Crystal & System & Theory & Remark & Result \\
\hline
interstitial H at the metastable form of the coincidence interface of C54 TiSi2(001) with N-terminated wurtzite AlN(000-1) & most stable interstitial site, one solute atom per 0.79 nm², matched at 4:9 surface cells, rotated by 0.1°, AlN strained by 2.5% and 1.9%, with a the shortest axis and c the longest & r2SCAN meta-GGA & not checked against measurements; an idealized interface, with no sites tried inside the AlN; the clean interface may be only metastable & segregation energy referenced to an interstitial site in bulk TiSi$_2$ (negative values favor segregation) -0.91 eV \\
interstitial N at the (101) TB in C54-type TiSi$_2$ & one solute atom per 0.80 nm², with a the shortest axis and c the longest & DFT (PBEsol) & not checked against measurements & minimum segregation energy over all sites, referenced to an interstitial site in bulk TiSi$_2$ (negative = attractive) -0.54 eV \\